Formula & Symmetry & Functional & Result & lab value \\
\hline
ordered AlP$_{0.5}$As$_{0.5}$ & Pmn2$_{1}$, orthorhombic & DFT (PBEsol) & G$_{H}$ 42.61 GPa; polycrystalline Young's modulus (Hill) 108.4 GPa; Voigt-Reuss-Hill Poisson ratio ν$_{VRH}$ 0.272; hardness (Vickers, empirical estimate) 6.434 GPa; longitudinal wave velocity of the polycrystalline aggregate 6.658 km/s & - \\
Ti-Co-Bi compound TiCoBi & F$\bar{4}$3m, cubic & MACE-MPA-0 (machine-learned potential) & G$_{H}$ 59.11 GPa; polycrystalline Young's modulus (Hill) 156.7 GPa; elastic stiffness coefficient c$_{11}$ 245.2 GPa; elastic stiffness coefficient c$_{12}$ 102.2 GPa; elastic stiffness coefficient c$_{44}$ 52.04 GPa; Voigt-Reuss-Hill Poisson ratio ν$_{VRH}$ 0.326 & - \\
rock-salt ScN & Fm$\bar{3}$m, cubic & DFT (PBEsol) & G$_{H}$ 165.9 GPa; polycrystalline Young's modulus (Hill) 395.3 GPa; elastic stiffness coefficient c$_{11}$ 427.3 GPa; elastic stiffness coefficient c$_{12}$ 106.5 GPa; elastic stiffness coefficient c$_{44}$ 169.6 GPa; Voigt-Reuss-Hill Poisson ratio ν$_{VRH}$ 0.191 & - \\
wurtzite InSb & P6$_{3}$mc, hexagonal & PET-OMat-S (machine-learned potential) & G$_{H}$ 19.16 GPa; polycrystalline Young's modulus (Hill) 49.56 GPa; elastic stiffness coefficient c$_{11}$ 66.75 GPa; elastic stiffness coefficient c$_{12}$ 30.22 GPa; elastic stiffness coefficient c$_{13}$ 21.15 GPa; elastic stiffness coefficient c$_{33}$ 80.88 GPa & InSb (F-43m): shear modulus = 23 GPa (isotropic average); InSb (zincblende, F-43m): Young's modulus = 61.9 GPa (isotropic polycrystal average) \\
barium hafnium telluride Ba$_{2}$HfTe$_{4}$ & I4/mmm, tetragonal & MACE-MPA-0 (machine-learned potential) & G$_{H}$ 17.57 GPa; polycrystalline Young's modulus (Hill) 45.90 GPa; elastic stiffness coefficient c$_{11}$ 75.79 GPa; elastic stiffness coefficient c$_{12}$ 14.44 GPa; elastic stiffness coefficient c$_{13}$ 24.89 GPa; elastic stiffness coefficient c$_{33}$ 75.97 GPa & - \\
C1 Ge1 & P3m1, trigonal & DFT (r2SCAN) & G$_{H}$ 162.9 GPa; polycrystalline Young's modulus (Hill) 380.0 GPa; elastic stiffness coefficient c$_{11}$ 429.6 GPa; elastic stiffness coefficient c$_{12}$ 89.53 GPa; elastic stiffness coefficient c$_{13}$ 49.81 GPa & - \\
PdNi3Ti2Si2 & Pmm2 & PET-OMat-S (machine-learned potential) & G$_{H}$ 30.01 GPa; polycrystalline Young's modulus (Hill) 84.92 GPa & - \\
V2NbCN2 & Pm & MACE-MPA-0 (machine-learned potential) & G$_{H}$ 77.56 GPa; polycrystalline Young's modulus (Hill) 212.3 GPa & - \\